DFT results

With GGA-PBEsol, we obtain for Ba2ZrNbO6 (P4/mmm) a calculated band gap Eg of 0.00 eV.
Calculations on VBr3 (C2/m) (spins ferromagnetic) with r2SCAN+D3(BJ) yield a net magnetization of 0.50 μB per atom.